First-principles data

## amorphous indium gallium zinc oxide with an atomic ratio of In:Ga:Zn = 2:1:2, O atom (bonded to 1 In, 1 Ga and 2 Zn; 3.70 Å from the defect) at an O vacancy with one H 2.9 Å away (charge -1; as H on metal; the missing O was bonded to 2 Ga and 1 Zn; the metals nearest to the vacant site are In at 2.1 Å, In at 2.1 Å, Zn at 2.2 Å, Zn at 3.3 Å and Ga at 3.4 Å)
HSE06 on r2SCAN geometries results
remark: such values missed their lab check; a learned potential made the glass; it may ionize in a larger cell; metals trap two of the electrons, and in HSE06 such forms are almost never as stable as charge +1; includes a lasting rearrangement of the glass
C_Q(¹⁷O): -2.26 MHz

## N<sub>2</sub>O on O-precovered Ru(0001) (9.8 O/nm²), supercell area of 1.02 nm²
rev-vdW-DF2 results
remark: this method missed its lab check on clean surfaces
adsorption energy ΔE<sub>ads</sub> (exothermic negative): -0.72 eV

## amorphous In-Ga-Zn oxide (In:Ga:Zn = 3:1:2), O atom (neighbours Zn at 1.95 Å (which has 4 O), Ga at 1.96 Å (5 O), Zn at 1.97 Å (4 O), Zn at 2.07 Å (4 O)), defect-free, quenched sample 7, 1 eV broadening, energy scale calibrated to ZnO's measured peak
r2SCAN with a full core hole results
remark: such values missed their lab check; a learned potential made the glass
onset energy of the oxygen K-edge NEXAFS spectrum at the 0.25 Mb level: 532.59 eV
O K-edge XAS intensity-weighted average energy (IWAE, 528–548 eV): 538.74 eV
E<sub>peak</sub> (O K-edge XAS, peak 1 of 4): 534.5 eV
O K-edge absorption peak energy (2nd of 4 peaks): 537.9 eV
oxygen K-edge NEXAFS peak position (3rd peak out of 4): 542.6 eV
E<sub>peak</sub> (O K-edge XAS, peak 4 of 4): 546.8 eV

## ferroelectric LiTaO<sub>3</sub>, Sn<sub>Ta</sub> defect, best-case growth conditions for incorporation, μ_Sn = -3.41 eV and μ_Ta = -8.51 eV with the elemental standard states as zero
r2SCAN with HSE06 band edges results
remark: not checked against measurements
defect formation energy at the valence band maximum (q = +1): 1.07 eV